Computed values

1. adatom of Au on free-standing monolayer MoS2 (2H) under 2% biaxial compression: HSE most stable charge with Fermi level in mid gap 0.00 e, highest stable charge 1 e, lowest stable charge -1 e
2. free-standing h-BN monolayer with an I adatom: rev-vdW-DF2 most stable charge with Fermi level in mid gap -1 e
3. substitutional O on one Se site with an adjacent Se vacancy on the opposite side of free-standing monolayer 2H-WSe2: HSE most stable charge with Fermi level in mid gap 0.00 e, highest stable charge 0.00 e, lowest stable charge -1 e
4. substitutional Sn on the S site in freestanding 2H-WS2 monolayer: rev-vdW-DF2 most stable charge with Fermi level in mid gap 0.00 e